DFT results

Calculations on the (011) face of O8 P2 Rb2 V1 (P212121, no. 19) (O (out of 3 O) termination above 2 O (out of 3 O) and RbO, from the bulk band edges) with HSE06 yield an ionization energy of 6.93 eV.